Within PBEsol, Fe<sub>4</sub>IrRhSi<sub>2</sub> [#115] is found to have a total magnetic moment per atom of 1.2 Bohr magnetons per atom. Ru<sub>4</sub>CoAu<sub>4</sub> [#139] (biaxially strained by -1.2% in the (100) plane) was studied in HSE06, where its total magnetic moment per atom equals 0.9 Bohr magnetons per atom. Within r2SCAN, Fe<sub>3</sub>Ge [#221] (biaxially strained by +3% in the (001) plane) is found to have a total magnetic moment per atom of 2.0 Bohr magnetons per atom. In experiments on unstrained Fe3Ge (cubic, Pm-3m), the saturation moment per atom is 1.65 μB. LaFeSe<sub>3</sub> [#62] (alternating spin-up and spin-down (010) planes) was studied in r2SCAN, where its total magnetic moment per atom equals 0.0 Bohr magnetons per atom. SrPtNi<sub>4</sub> [#187] was studied in PBEsol, where its total magnetic moment per atom equals 0.2 Bohr magnetons per atom. Within HISS, RuCu4Ag4 [I4/mmm] is found to have a total magnetic moment per atom of 0.2 Bohr magnetons per atom. Within PBEsol, Sr<sub>2</sub>CoO<sub>3</sub>H [#71] is found to have a total magnetic moment per atom of 0.2 Bohr magnetons per atom. Within PBEsol, SmAg2Ge2 [I4/mmm] is found to have a total magnetic moment per atom of 1.1 Bohr magnetons per atom.